Ti diffusion along the Σ17 (530)[001] symmetric tilt grain boundary in bcc Mo
functional: DFT (PBEsol)
remark: the same calculation in r2SCAN missed its lab check
segregation energy from its most stable site in bulk Mo (negative if bound): 0.11 eV

interfacial diffusion of H at the Mo(110)/β-Si3N4(0001) coincidence interface, matched at 15:2 surface cells, rotated by 19.5°, Si3N4 strained by 3.6% and 1.5%
functional: DFT (PBEsol)
remark: the same calculation in r2SCAN missed its lab check; an idealized interface
segregation energy from its most stable site in bulk Mo (negative if bound): -1.04 eV